DFT results

α-cristobalite SiO2(101) with 4.9 single silanols per nm², C atom (in C9H24N3Zr; bonded to 3 H and N; 3.9 Å above the adsorbate-free surface's top heavy atom; one of 2 alike) of the adsorbed product of the step O-H* + Zr(NEtMe)4 → O-Zr(NEtMe)3* + HNEtMe, coverage 0.61 per nm² by r²SCAN+rVV10 (remark: the product may have lower forms) => shortest bond length C-H 1.09 Å, longest bond length C-H 1.10 Å, bond length C-N 1.45 Å